Compound & Symmetry & Theory & Result \\
\hline
orthorhombic Hf$_{2}$TiN & Immm & DFT (r2SCAN) & calculated E$_{g}$ (with SOC) 0.00 eV \\
orthorhombic Sc$_{5}$CAs$_{2}$ & Pbam & DFT (r2SCAN) & small-sphere absorption in water over the 400–700 nm range 13 μm²/μm³; small-sphere absorption in water over the 700–1350 nm range 9.0 μm²/μm³ \\